With r2SCAN, we obtain for BaGe2S5 (Cm) a net spin moment of 0.0 μB per atom. With r2SCAN+rVV10, we obtain for TlMnO(OH)3 (C2) a net spin moment of 0.0 μB per atom.